First-principles data

Crystal & Space group & Method & Result \\
\hline
Ca$_2$Zn$_6$Al & P$\bar{3}$m1 & DFT (r2SCAN) & ε′(633 nm) -19; ε″(633 nm) 14 \\
Rb$_3$HgF$_6$ & P2$_1$/c & DFT (r2SCAN) & DOS effective mass m$_d$* of the conduction band 27 m_0; effective DOS N$_c$ (T = 300 K) 3.5e+21 per cm³; energy offset of the next same-spin conduction band 0.00 eV; effective mass of a hole (m*$_h$) 31 m_0; hole density-of-states effective mass 15 m_0; effective density of states at the valence band edge at 300 K 1.5e+21 per cm³ \\